Computed values

Crystal & Symmetry & Case & Theory & Volume [Å^3/atom] \\
\hline
Ti6In2N & P-3m1 & at 4.5 GPa & PET-OMat-S (machine-learned potential) & 15.8 \\